Simulation summary

crystal; space group; system; theory; calculated maximum gap around the Fermi energy [eV]; calculated E_LUMO − E_HOMO [eV]; measured
Ga₈P₃As₅; R3m, #160; neutral vacancy on the arsenic sublattice (site 3 of 5), 48-atom cell; HISS; 0.337; 0.000; -
zinc orthosilicate; I4̄2d, #122; arsenic incorporated on the silicon sublattice, 1 in 6; DFT-PBEsol; 2.273; 0.000; undoped Zn2SiO4 (willemite, R-3): band gap 5.4 eV